ThRh2Si2 (I4/mmm) by DFT-r2SCAN → formation energy per atom -1.14 eV atom⁻¹
tetragonal ordered Pd3Sn0.75Ge0.25 (P4/mmm, no. 123) by DFT-r2SCAN → formation energy per atom -0.46 eV atom⁻¹
tetragonal Ga2InLa3 (P4/mmm, no. 123) by DFT-r2SCAN → intraband plasma frequency 3.31 eV, square root of the mean-square Fermi velocity 5.26 ×10⁵ m/s, figure of merit ρ0λ 29.1 ×10⁻¹⁶ Ω m², ħω_p,min 2.84 eV, highest plasma frequency ωp in any direction 3.52 eV, ρ0λ along the best axis 24.1 ×10⁻¹⁶ Ω m²
orthorhombic AlAgTeS (I2_12_12_1, no. 24) by r2SCAN+rVV10 → effective electron mass in the c direction 0.21 m₀, me* along b 0.24 m₀, electron effective mass along the a axis 0.26 m₀
trigonal IrAlPtO6 (P-31c, no. 163) by DFT-r2SCAN → calculated Eg (insulating spin channel) 1.32 eV
CrCl3 (C2/m) by r2SCAN+U+rVV10 → mean atoms-in-molecules (AIM) charge on Cr 1.65 e, mean atoms-in-molecules (AIM) charge on Cl -0.55 e
cubic YbLiRb2F6 (Fm-3m, no. 225) by r2SCAN shifted to the HSE06 gap → direct absorption edge (α = 10 μm⁻¹) 13.18 eV, α at 589 nm (direct transitions only) 0.00 per μm, theoretical maximum power conversion efficiency of a 0.5 μm thick solar cell from direct absorption 0.0 %
orthorhombic CrNb5 (Cmmm, no. 65) by DFT-r2SCAN (remark: metallic, and in good metals electrons carry most of the heat) → Pugh ratio (K/G) 2.99, longitudinal acoustic velocity 5.13 km s⁻¹, transverse elastic wave velocity vt 2.47 km s⁻¹, mean sound velocity vm 2.77 km s⁻¹, Debye temp. 320 K, minimal lattice thermal conductivity (k_min) 0.84 W m⁻¹ K⁻¹
rhombohedral RuTl6O6 (R-3, no. 148) by DFT-r2SCAN → mean atoms-in-molecules (AIM) charge on Tl 0.71 e, mean atoms-in-molecules (AIM) charge on Ru 2.12 e, mean atoms-in-molecules (AIM) charge on O -1.06 e
Bi2CuMnO6 (C2) by r2SCAN+U → effective electron mass in the c direction 0.74 m₀, me* along b 0.90 m₀
tetragonal RaIF (P4/nmm, no. 129) by r2SCAN+rVV10 shifted to the HSE06 gap → n(E ⊥ c) at 589 nm 1.93, refractive index at 589 nm for light polarized along c 1.92
monoclinic Y6Si2AsS3 (C2/m, no. 12) by DFT-r2SCAN → occupied As 4p band center relative to the Fermi level -2.95 eV, number of 3p electrons per sulfur atom in filled states 4.7, occupied S 3p band center relative to the Fermi level -4.77 eV
tetragonal RuCo3La2As4 (P-4m2, no. 115) by DFT-r2SCAN → formation energy per atom -0.76 eV atom⁻¹
monoclinic ScCa2LiSe4 (P2/m, no. 10) by DFT-r2SCAN → energy above the hull (EAH) 58 meV per atom, cohesive energy Ec 4.50 eV atom⁻¹, crystal density 4.01 g cm⁻³
Sc5NiZn4 (P4/mmm) by DFT-r2SCAN → elastic tensor component C11 131 GPa, elastic tensor component C12 66.4 GPa, elastic tensor component C13 68.5 GPa, elastic tensor component C33 123 GPa, elastic tensor component C44 64.5 GPa, elastic tensor component C66 69.8 GPa
orthorhombic Mg5Sb4 (Cmce, no. 64) by DFT-r2SCAN → mean Bader basin volume V_Bader of Mg 7.5 Å^3, mean Bader basin volume V_Bader of Sb 46.5 Å^3